First-principles data

MACE-MPA-0 (machine-learned potential) run on Cd2OSe [I-42d, No. 122] finished: bulk modulus = 63 GPa
DFT (r2SCAN) run on InMgBr3 [Pnma, No. 62], (001) slab, 22.7 Å thick finished: electron affinity = 3.58 eV